DFT results

Formula & Symmetry & Case & Theory & Remark & Result & expt. \\
\hline
D019 Fe3Ga & P63/mmc & -0.8% biaxial strain in the (10-10) plane & DFT (r2SCAN) & - & mean density of states in a window of roughly ±0.2 eV centred on E$_F$ 0.584 states/eV per atom; spin polarization around the Fermi energy -31.49 %; max. atomic spin moment m$_s$ 2.639 μ_B; strain energy per atom 1.162 meV atom⁻¹; mean biaxial stress (tension positive) -1.723 GPa & unstrained Fe3Ga (Fm-3m): ordered moment = 1.5 μB (for Fe, 298 K, site A) \\
Sc$_2$AgGa$_3$ & Pmm2, No. 25 & at 12 GPa & DFT (PBEsol) & - & mean density of states in a window of roughly ±0.2 eV centred on E$_F$ 0.541 states/eV per atom & - \\
B20 NiSi & P2$_1$3, No. 198 & -2% biaxial strain in the (001) plane & DFT (PBEsol) & - & mean density of states in a window of roughly ±0.2 eV centred on E$_F$ 0.314 states/eV per atom; strain energy per atom 4.601 meV atom⁻¹; mean biaxial stress (tension positive) -2.750 GPa & - \\
MoPt2 & I4/mmm & on the lattice of TaPt2 & TPSS & - & mean density of states in a window of roughly ±0.2 eV centred on E$_F$ 0.852 states/eV per atom; mean carrier speed at the Fermi energy 2.088 10⁵ m/s & - \\
SrAu$_2$GaSn & Imm2, No. 44 & - & DFT-LDA & - & mean density of states in a window of roughly ±0.2 eV centred on E$_F$ 0.454 states/eV per atom & - \\
NiAgIn$_4$ & P4/mmm, No. 123 & at 3 GPa & AM05 & - & mean density of states in a window of roughly ±0.2 eV centred on E$_F$ 0.356 states/eV per atom & - \\
Cu$_2$AuIn & P4/mmm, No. 123 & - & rev-vdW-DF2 & - & mean density of states in a window of roughly ±0.2 eV centred on E$_F$ 0.271 states/eV per atom; mean carrier speed at the Fermi energy 11.53 10⁵ m/s & - \\
VTi$_2$Se$_6$ & R$\bar{3}$, No. 148 & on the lattice of SnTi2Se6 & r²SCAN+D3(BJ) & - & mean density of states in a window of roughly ±0.2 eV centred on E$_F$ 0.376 states/eV per atom; spin polarization around the Fermi energy 63.50 %; max. atomic spin moment m$_s$ 1.520 μ_B & - \\
Zr4P2Se3S & Pm & -2.25% uniaxial strain along [100], other dimensions held & rVV10 & doubtful & mean density of states in a window of roughly ±0.2 eV centred on E$_F$ 0.359 states/eV per atom & - \\
RuIr$_2$ & P$\bar{3}$m1, No. 164 & - & hybrid DFT (HSE06) & - & mean density of states in a window of roughly ±0.2 eV centred on E$_F$ 0.674 states/eV per atom; mean carrier speed at the Fermi energy 8.065 10⁵ m/s & - \\
Hf$_2$Ir & I4/mcm, No. 140 & - & DFT-LDA & - & mean density of states in a window of roughly ±0.2 eV centred on E$_F$ 0.922 states/eV per atom & - \\
VAl & Cmmm & - & DFT (PBEsol) & - & mean density of states in a window of roughly ±0.2 eV centred on E$_F$ 0.617 states/eV per atom; mean carrier speed at the Fermi energy 3.740 10⁵ m/s; arithmetic mean of the Voigt and Reuss shear moduli 83.23 GPa; E$_{VRH}$ 211.5 GPa; Hill-averaged Poisson ratio 0.271; longitudinal sound speed in the polycrystalline material 7.530 km s⁻¹ & - \\